Simulation summary

According to LAK on r2SCAN geometries, a Zn atom (bonded to 3 O and 1 H; to 4 O without the defect; 1.67 Å from the defect) at an O vacancy holding one H (charge -1; as H on metal; the missing O was bonded to 2 In and 2 Zn; nearest metals Zn at 2.1 Å, Zn at 2.2 Å, In at 2.5 Å, In at 2.5 Å and In at 3.2 Å) in amorphous oxide of In and Zn in the atomic ratio 2:1 (remark: such values missed their lab check; a learned potential made the glass; the structure isn't a minimum in HSE06; it may ionize in a larger cell; metals trap two of the electrons, and in HSE06 such forms are almost never as stable as charge +1; includes a lasting rearrangement of the glass) has a ⁶⁷Zn quadrupole coupling C_Q (eQV_zz/h) of -16.1 MHz.
According to LDA, TiO<sub>2</sub>:In,W (rutile, 2 In_Ti + 1 W_Ti in 16 f.u.) (lowest-energy config. found, stress = 0, SG P1, ideal rutile axes, a ≤ b) (remark: not checked against measurements; the rutile cell can't hold a distortion that may lower it) has a cell parameter a of 4.594 Å, a b of 4.610 Å, a c lattice parameter of 2.967 Å, a volume per formula unit of 31.42 Å^3 and a maximum deviation from 90° of the angles between lattice vectors of 0.5 °.
At the GGA-PBEsol level, the band of the symmetric C-H stretch of CH3 bonded to C (2 modes per cell) at the reacting site after the step O-AlMe(OiPr)* + H2O → O-Al(OH)(OiPr)* + CH4 (earlier: AlMe2(OiPr) monomer binds at O-H and loses Me as CH4) on a-InGaZnO<sub>4</sub> terminated by OH at an areal density of 6.9 nm⁻² (cell area 1.2 nm²) (remark: not checked against measurements; one small patch, and a learned potential made the glass; the product may have lower forms; rough, from few k-points) shows an in-plane IR intensity per cell (x + y) of 17 km/mol.
At the RPBE//rev-vdW-DF2 level, Sc(N(CH3)2)3 adsorbed on Al/Sc-terminated Al3Sc(111) precovered with 6.9 CH3 per nm² (surface cell area 2.03 nm²) (remark: the same calculation in rev-vdW-DF2 missed its lab check on clean surfaces; it binds differently on the clean surface) shows a shift in adsorption energy vs. the clean surface (positive if weaker) of 0.99 eV.